Simulation summary

| compound | symmetry | case | method | remark | HSE06 migration barrier of interstitial Cu along the lowest-energy path [eV] |
|---|---|---|---|---|---|
| α-magnesium pyrovanadate | - | ion: Cu, by: interstitial, directions: 1 | a search for hops corrected in HSE06 (with a learned potential, which alone relaxed some or all structures) | - | 1.11 |
| BeB2O4 | Cc | ion: Cu, by: interstitial, directions: 1 | HSE06 (on a learned potential's structures, which DFT didn't relax again where its forces were small, with any size correction from that potential's own relaxations, and in HSE06's lattice) | - | 3.81 |
| LiLa2SbO6 | P21/c | ion: Cu, by: interstitial, directions: 1 | HSE06 (on a learned potential's structures, which DFT didn't relax again where its forces were small, with any size correction from that potential's own relaxations, and in HSE06's lattice) | - | 1.49 |
| Y₂(CN₂)₃ (yttrium carbodiimide) | C2/m, #12 | - | HSE06 (on a learned potential's structures, which DFT didn't relax again where its forces were small, with any size correction from that potential's own relaxations, and in HSE06's lattice) | - | 0.73 |
| LiTiSiO₄ | Cmcm, #63 | - | HSE06 (on a learned potential's structures, which DFT didn't relax again where its forces were small, with any size correction from that potential's own relaxations, and in HSE06's lattice) | - | 1.01 |
| Lu2Mg3O6 | R3m | - | a search for hops corrected in HSE06 (with a learned potential, which alone relaxed some or all structures) | - | 0.28 |
| MgAl₂SnN₄ | P4̄2₁c, #114 | ion: Cu, by: interstitial, directions: 1 | a search for hops corrected in HSE06 (with a learned potential, which alone relaxed some or all structures) | - | 2.30 |
| MgAl₃SnN₅ | I4̄, #82 | ion: Cu, by: interstitial, directions: 1 | a search for hops corrected in HSE06 (with a learned potential, which alone relaxed some or all structures) | here with no correction for the supercell's size | 2.32 |